First-principles data

formula, method, remark, log10 of an upper bound on the high-pressure rate constant in s⁻¹ at 200 °C, log10 of an upper bound on the high-pressure rate constant in s⁻¹ at 300 °C, log10 of an upper bound on the high-pressure rate constant in s⁻¹ at 400 °C
gas-phase reaction Zr(MeCp)Me3 → Zr(MeCp)Me2 + Me, a collision-limit estimate on PBE0-D3(BJ), not checked against measurements, -13.8, -8.2, -4.3
gas-phase reaction SnCl3(O2CH) → SnCl3 + O2CH, a collision-limit estimate on ωB97M(2)//PBE0-D3(BJ), not checked against measurements, -20.7, -13.7, -8.8